Q: What does r2SCAN+rVV10, for the best-conducting or the mean polarisation give for rhombohedral In$_{4}$S$_{5}$ (R-3m)?
A: The lowest plasmon excitation energy (polarization-averaged or polarized along the best-conducting direction) is 1.76 eV.

Task: estimate the r2SCAN, for the best-conducting or the mean polarisation result for tetragonal Cs$_{8}$Pt (I4/m).
Answer: lowest plasmon excitation energy (polarization-averaged or polarized along the best-conducting direction) 1.82 eV